Simulation summary

r2SCAN+D4 predicts that Cd<sub>3</sub>Se<sub>2</sub>Br<sub>2</sub> (space group Pmc2<sub>1</sub>, #26) has a mean electron mass of 0.21 m_e.